DFT results

Compound	Symmetry	System	Method	Remark	Result
full-Heusler Co<sub>2</sub>FeAl	-	gallium substituting for aluminum, 1 out of 8	HLE17	-	electronic density of states near the Fermi level (within about 0.4 eV) 0.301 states/eV per atom; DOS spin polarization near E<sub>F</sub> 5.99 %; cell spin magnetic moment 39.99 μB; maximum spin magnetic moment on a single atom 2.892 μB
SrMg<sub>2</sub>In<sub>9</sub>	P4/mmm, No. 123	neutral carbon interstitial defect, 24-atom simulation cell	LAK	-	electronic density of states near the Fermi level (within about 0.4 eV) 0.369 states/eV per atom
Zr<sub>2</sub>WMoS<sub>8</sub>	Pm, No. 6	tantalum substituting for zirconium (site 2 of 2), 1 out of 8	GFN1-xTB (tight binding)	-	electronic density of states near the Fermi level (within about 0.4 eV) 0.535 states/eV per atom
LaAu<sub>4</sub>Ga<sub>3</sub>	P4/mmm, No. 123	cadmium substituting for gallium (5-fold site), 1 out of 12	HSE06 hybrid DFT	-	electronic density of states near the Fermi level (within about 0.4 eV) 0.377 states/eV per atom
Hf<sub>3</sub>TiAs<sub>4</sub>	P3m1, No. 156	zirconium substituting for titanium, 1 out of 4	DFT (PBEsol)	-	electronic density of states near the Fermi level (within about 0.4 eV) 0.345 states/eV per atom
Ni<sub>7</sub>Au<sub>2</sub>	P-31m, No. 162	-	mBEEF	doubtful: the cells may be in different spin or electronic states, so their differences needn't come from the stated change	electronic density of states near the Fermi level (within about 0.4 eV) 0.959 states/eV per atom; DOS spin polarization near E<sub>F</sub> -65.52 %; maximum spin magnetic moment on a single atom 0.813 μB
Hf4MoPd3	P4/mmm	neutral Mo-on-Hf antisite (8-fold site), 32-atom cell	rev-vdW-DF2	-	electronic density of states near the Fermi level (within about 0.4 eV) 0.842 states/eV per atom
TaMo<sub>3</sub>C<sub>2</sub>N<sub>2</sub>	P-6m2, No. 187	-	r²SCAN+SOC	-	electronic density of states near the Fermi level (within about 0.4 eV) 0.248 states/eV per atom
HfTiN<sub>2</sub>	P-3m1, No. 164	-	DFT-LDA	-	electronic density of states near the Fermi level (within about 0.4 eV) 0.363 states/eV per atom
CaLa<sub>2</sub>Bi<sub>9</sub>	P4/mmm, No. 123	neutral interstitial bismuth, 24-atom simulation cell	DFT (PBEsol)	doubtful	electronic density of states near the Fermi level (within about 0.4 eV) 0.462 states/eV per atom
Ca<sub>2</sub>InGaN<sub>2</sub>	P4mm, No. 99	neutral hydrogen interstitial defect, 24-atom simulation cell	MVS	doubtful	electronic density of states near the Fermi level (within about 0.4 eV) 0.088 states/eV per atom
MnFe2Ni	P4mm	Cu substituting for Ni, 1 in 9	DFT (PBEsol)	doubtful	electronic density of states near the Fermi level (within about 0.4 eV) 1.231 states/eV per atom; DOS spin polarization near E<sub>F</sub> 11.47 %; cell spin magnetic moment 21.88 μB; maximum spin magnetic moment on a single atom 2.046 μB
Sb<sub>2</sub>AsS<sub>2</sub>	C2/m, No. 12	boron substituting for arsenic, 1 out of 6	rVV10	-	electronic density of states near the Fermi level (within about 0.4 eV) 0.066 states/eV per atom
Zr<sub>3</sub>N<sub>2</sub>	R-3c, No. 167	lead substituting for zirconium, doped with 16.7% lead	rSCAN	-	electronic density of states near the Fermi level (within about 0.4 eV) 0.342 states/eV per atom
Nb<sub>2</sub>Mo<sub>2</sub>AlC<sub>3</sub>	P6<sub>3</sub>/mmc, No. 194	-	rSCAN	-	electronic density of states near the Fermi level (within about 0.4 eV) 0.449 states/eV per atom
Ta<sub>3</sub>Pd	Pm-3n, No. 223	-	HSE06 hybrid DFT	-	electronic density of states near the Fermi level (within about 0.4 eV) 0.789 states/eV per atom